{"formula": "In in place of one Mo atom 0.1 Å below the Mo/Si-terminated tetragonal MoSi2(110) surface", "case": "In relaxes off the site", "xc": "BEEF-vdW on rescaled rev-vdW-DF2 geometries", "remark": "the same calculation in rev-vdW-DF2 missed its lab check on pure metals", "E_form(In_Mo) with respect to InH3(g) − 3/2 H2(g) and solid Mo [eV]": -0.51, "segregation energy relative to the equivalent site 4.6 Å below the surface (negative if this site is favored) [eV]": -3.76}
{"formula": "TiN(100) with one Ti at 4.2 Å depth replaced by Cu", "xc": "RPBE on rescaled rev-vdW-DF2 geometries", "remark": "the same calculation in rev-vdW-DF2 missed its lab check on pure metals", "E_f(Cu_Ti) with respect to solid Cu and Ti [eV]": 4.43}
{"formula": "Zr_Nb in a-NbN", "case": "site average", "xc": "PBEsol on r2SCAN geometries", "remark": "not checked against measurements; a learned potential made the glass", "substitution energy relative to bulk Zr and bulk Nb [eV]": -1.05}
{"formula": "Nb-substituted PtSi(011) (Si-terminated, one Si → Nb, site depth 3.1 Å)", "case": "lattice parameters b < a < c, Nb moves off the lattice site on relaxation", "xc": "BEEF-vdW on rescaled rev-vdW-DF2 geometries", "remark": "the same calculation in rev-vdW-DF2 missed its lab check on pure metals", "E_f(Nb_Si) with respect to solid Nb and Si [eV]": 1.26, "segregation energy relative to the equivalent site 5.1 Å below the surface (negative if this site is favored) [eV]": -0.61}
{"formula": "substitutional Ir at the Al site 2.1 Å below the Al/Co-terminated CoAl(110) surface", "xc": "rev-vdW-DF2", "remark": "this method missed its lab check on pure metals; magnetic, but relaxed without spin", "E_f(Ir_Al) with respect to solid Ir and Al [eV]": 1.94, "segregation energy relative to the equivalent site 4.1 Å below the surface (negative if this site is favored) [eV]": -0.35}
{"formula": "Pd_Si in NiSi(010) (Ni/Si-terminated, site depth 1.6 Å)", "case": "b < a < c setting", "xc": "r2SCAN+rVV10 on rescaled rev-vdW-DF2 geometries", "remark": "the same calculation in rev-vdW-DF2 missed its lab check on pure metals; a host atom moved far off its site", "E_f(Pd_Si) with respect to solid Pd and Si [eV]": 0.80, "segregation energy relative to the equivalent site 5.0 Å below the surface (negative if this site is favored) [eV]": -0.77}
{"formula": "B on W's site in amorphous W64B20N16", "case": "mean over sites", "xc": "DFT-r2SCAN", "remark": "not checked against measurements; a learned potential made the glass", "substitution energy relative to bulk B and bulk W [eV]": 1.18}
{"formula": "Ir substituting for one Si atom at a depth of 4.2 Å in Si-terminated RhSi(011) (MnP structure)", "case": "b < a < c setting", "xc": "RPBE on rescaled rev-vdW-DF2 geometries", "remark": "the same calculation in rev-vdW-DF2 missed its lab check on pure metals", "E_f(Ir_Si) with respect to solid Ir and Si [eV]": 3.59}